Calculated properties

[Ni(NH$_2$OH)(H$_2$O)$_5$]2+ = [Ni(NH$_2$OH)(OH)(H$_2$O)$_4$]+ + H+ (aqueous), ligand, in any protonation state: hydroxylamine | ωB97M-V/SMD//B3LYP-D4 with 12 explicit outer waters (remark: this method missed its lab check; the method's mean absolute error on like measurements is 1.6 log units) | pKa at 25 °C: 6.9 | standard Gibbs energy of reaction at 25 °C: 39.4 kJ/mol